## pristine TiN(100), reaction [C5H7O2]* + Mo(cht)(CO)3 → [C5H7O2]Mo(cht)(CO)2* + CO (Mo(cht)(CO)3 = tricarbonyl(cycloheptatriene)molybdenum) at a full inhibitor layer of acetylacetone (enol) (bound by Hacac → C5H7O2* + ½ H2; 3.4 per nm²), less one molecule per cell,, cell footprint 1.78 nm²
r2SCAN+rVV10 results
remark: not checked against measurements; a spectator ligand has slipped on or left its metal
TS energy relative to separated reactants: 1.07 eV
E_a from the adsorbed state: 1.90 eV
ΔE, separated reactants → adsorbed products: 0.47 eV
reaction energy including product desorption, relative to the separated reactants: 1.31 eV

## bare W(110), reaction [C7H5O2]* + Hf(NMe2)4 → NMe2* + [C7H5O2]Hf(NMe2)3* (Hf(NMe2)4 = tetrakis(dimethylamido)hafnium) at a full inhibitor layer of benzoic acid (bound by PhCOOH → C7H5O2* + ½ H2; 2.0 per nm²), 1.48 nm² cell
rev-vdW-DF2//r2SCAN+rVV10 results
remark: not checked against measurements
TS energy relative to separated reactants: 1.82 eV
E_a from the adsorbed state: 2.58 eV
ΔE, separated reactants → adsorbed products: -0.06 eV

## a-SiO2 slab with 4.1 surface OH per nm², reaction O-H* + AlHMe2 → O-AlHMe* + CH4 (AlHMe2 = hydridodimethylaluminium) at a full inhibitor layer of (dimethylamino)trimethylsilane (bound by SiMe3(NMe2) + H* → SiC3H9* + C2H7N; 2.8 per nm²), cell footprint 1.45 nm²
HSE06-D3(BJ)//r2SCAN+rVV10 results
remark: not checked against measurements; one patch of a glass that a learned potential made; the slab has a lower form
TS energy relative to separated reactants: 0.20 eV
E_a from the adsorbed state: 0.91 eV
shift of the transition-state energy by the inhibitor, inhibited less uninhibited surface, each at its best site: 1.16 eV
ΔE, separated reactants → adsorbed products: -1.80 eV
reaction energy including product desorption, relative to the separated reactants: -1.97 eV

## bare Cu(111) surface, reaction [C6H6N]* + SiH3(NSi2H6) → NSi2H6* + [C6H6N]SiH3 at a full inhibitor layer of aniline (bound by aniline → C6H6N* + ½ H2; 5.4 per nm²), cell footprint 1.48 nm²
rev-vdW-DF2//r2SCAN+rVV10 results
remark: not checked against measurements; a surface atom is drawn up, over an unknown barrier; an inhibitor lifts off the surface, over an unknown barrier; from a constrained structure, not a true saddle
TS energy relative to separated reactants: 1.99 eV
E_a from the adsorbed state: 2.33 eV

## a-HfO2 slab with 6.7 surface OH per nm², reaction O-H* + HfCl4 → O-HfCl3* + HCl at a full inhibitor layer of 1,2-ethanedithiol (bound by ethanedithiol + OH* → C2H5S2* + H2O; 3.3 per nm²), cell footprint 1.19 nm²
HSE06-D3(BJ)//r2SCAN+rVV10 results
remark: not checked against measurements; an unconfirmed saddle; one patch of a glass that a learned potential made
TS energy relative to separated reactants: -0.13 eV
E_a from the adsorbed state: 1.14 eV
shift of the transition-state energy by the inhibitor, inhibited less uninhibited surface, each at its best site: 1.63 eV

## bare Ru(0001) surface, reaction [C6H5S]* + Ru(tmm)(CO)3 → [C6H5S]Ru(tmm)(CO)2* + CO (Ru(tmm)(CO)3 = tricarbonyl(trimethylenemethane)ruthenium) at a full inhibitor layer of benzenethiol (bound by PhSH → C6H5S* + ½ H2; 1.9 per nm²), cell footprint 1.57 nm²
r2SCAN+rVV10 results
remark: not checked against measurements; from a constrained structure, not a true saddle
TS energy relative to separated reactants: 0.50 eV
E_a from the adsorbed state: 1.13 eV

## bare Mo(110) surface, reaction [C8H17S]* + MoO2Cl2 → Cl* + [C8H17S]MoO2Cl at a full inhibitor layer of 1-octanethiol (bound by OctSH → C8H17S* + ½ H2; 5.9 per nm²), less one molecule per cell,, cell footprint 1.54 nm²
optB88-vdW//r2SCAN+rVV10 results
remark: not checked against measurements; the reference layer relaxed to a lower form; the top may be a constrained point on the way into the layer
TS energy relative to separated reactants: -0.15 eV

## H-passivated Ge(100)-2×1 with each dimer atom bonded to one H, reaction Ge-H* + AsH3 → Ge-AsH2* + H2, cell footprint 1.28 nm²
ωB97M-V//r2SCAN+rVV10 with a CCSD(T) cluster correction results
remark: r2SCAN+rVV10 missed its lab check on barriers; a lower path may exist
TS energy relative to separated reactants: 2.01 eV